Calculated properties

- Ba$_{2}$RhPt$_{4}$Sb$_{3}$ in P$\bar{4}$m2: r2SCAN meta-GGA average rhodium spin moment with its induced spin polarisation included 1.3 μ_B
- MnZrS$_{3}$ in P2$_{1}$/m: r2SCAN meta-GGA average manganese spin moment with its induced spin polarisation included 4.94 μ_B
- CuCr$_{2}$O$_{6}$ in P$\bar{1}$: r2SCAN meta-GGA average copper spin moment with its induced spin polarisation included 0.61 μ_B, average chromium spin moment with its induced spin polarisation included 0.84 μ_B
- NaCr(CO3)(PO4) in P21: r2SCAN+U average chromium spin moment with its induced spin polarisation included 2 μ_B
- Ag2RhV2S6 in P-1: r2SCAN meta-GGA (remark: With all its spins parallel, the crystal lies 96 meV per spin above this order in r2SCAN, which is far more than in the model. So its spins don't follow the model, and none of these values can be relied on) average vanadium spin moment with its induced spin polarisation included 1.47 μ_B
- Sr$_{3}$Cr$_{2}$O$_{8}$ in C2: r2SCAN+U average chromium spin moment with its induced spin polarisation included 1 μ_B
- Rb$_{3}$V$_{2}$Cl$_{9}$ in P6$_{3}$/mmc: r2SCAN+U+rVV10 average vanadium spin moment with its induced spin polarisation included 2 μ_B
- BaCuO$_{2}$ in Cmcm: r2SCAN meta-GGA average copper spin moment with its induced spin polarisation included 0.57 μ_B
- Ca$_{4}$Mn$_{2}$O$_{7}$ in Cmce: r2SCAN meta-GGA average manganese spin moment with its induced spin polarisation included 3.79 μ_B
- triclinic CaNiP2O7 in P-1: r2SCAN+U average nickel spin moment with its induced spin polarisation included 2 μ_B
- Na$_{3}$SmMn$_{3}$O$_{3}$(AsO$_{4}$)$_{3}$ in P6$_{3}$/m: r2SCAN+U average manganese spin moment with its induced spin polarisation included 4 μ_B
- BaCo(AsO$_{4}$)$_{2}$ in R$\bar{3}$: r2SCAN+U average cobalt spin moment with its induced spin polarisation included 1 μ_B
- CoMnTe in Cmcm: r2SCAN meta-GGA (remark: With all its spins parallel, the crystal lies 21 meV per spin above this order in r2SCAN+rVV10, which is far less than in the model. So its spins don't follow the model, and none of these values can be relied on) average cobalt spin moment with its induced spin polarisation included 0.88 μ_B, average manganese spin moment with its induced spin polarisation included 3.47 μ_B
- Mg$_{4}$VRh$_{5}$ in P4/mmm: r2SCAN meta-GGA average vanadium spin moment with its induced spin polarisation included 0.52 μ_B
- SrPdSbO$_{6}$ in P312: r2SCAN meta-GGA average palladium spin moment with its induced spin polarisation included 1 μ_B
- BaSr$_{2}$Cr$_{2}$O$_{8}$ in C2: r2SCAN+U average chromium spin moment with its induced spin polarisation included 1 μ_B
- Sc$_{2}$Ti$_{2}$Ge$_{2}$C in I4/mmm: r2SCAN meta-GGA average titanium spin moment with its induced spin polarisation included 0.84 μ_B
- PdCrSnO$_{6}$ in P4$_{2}$nm: r2SCAN meta-GGA average chromium spin moment with its induced spin polarisation included 2 μ_B
- Sc3Fe2Si3 in Cmcm: r2SCAN meta-GGA average iron spin moment with its induced spin polarisation included 1.27 μ_B
- NiRhPdSn in I-4m2: r2SCAN meta-GGA average nickel spin moment with its induced spin polarisation included 0.98 μ_B
- Li$_{2}$Mg$_{3}$MnO$_{6}$ in C2/m: r2SCAN+U average manganese spin moment with its induced spin polarisation included 3 μ_B
- CsTlTcCl$_{6}$ in P$\bar{3}$1c: r2SCAN+rVV10 average technetium spin moment with its induced spin polarisation included 3 μ_B
- Sr$_{2}$CuO$_{2}$I$_{2}$ in I4/mmm: r2SCAN meta-GGA average copper spin moment with its induced spin polarisation included 0.64 μ_B
- SrFeF$_{5}$ in Cm: r2SCAN+U average iron spin moment with its induced spin polarisation included 5 μ_B